Calculated properties

| Crystal | Case | Method | Remark | Result |
|---|---|---|---|---|
| otherwise H-covered AlN(0001) | reaction Ga(C2H5)3(g) + NH2* → NH(Ga(C2H5)2)* + C2H6(g) (exchange with a surface group; the two bonds swap partners) at a surface Al atom, H on three top atoms in four, a neighbouring Al bears H, 1.00 nm² cell | HSE06-D3(BJ)//r²SCAN+rVV10 | not checked against measurements; a higher saddle may lie on the way; a lower path may exist; the saddle covers only a later part of the step; the saddle covers only part of the step; the saddle may be that of another motion; the surface rearranged as it relaxed | reverse barrier (from an intermediate) 1.94 eV |
| Si DB with Si_2O backbonding near the HfSiO4/Si(001) interface | 0.6 Å into the Si from interface 2, the lower (001) face of Si against HfSiO4, total charge +1, reaction: Si-H → bare Si + H in a nearby bond | r²SCAN | one path at one site in one model; the products have a lower arrangement; the same calculation in HSE06 missed its lab check | reverse barrier 0.45 eV |
| OH-terminated α-cristobalite SiO2(101), 4.9 single SiOH/nm² | reaction O-H* + SiMe3(OMe) + NH3 → O-SiMe3* + MeOH + NH3 (first ligand exchange), 1.63 nm² cell | ωB97M-V//r²SCAN+rVV10 with a CCSD(T) cluster correction | r2SCAN+rVV10 missed its lab check on barriers; a higher saddle may lie on the way; a lower path may exist; the saddle covers only a later part of the step; the saddle covers only part of the step | reverse barrier (from the adsorbed products) 1.27 eV |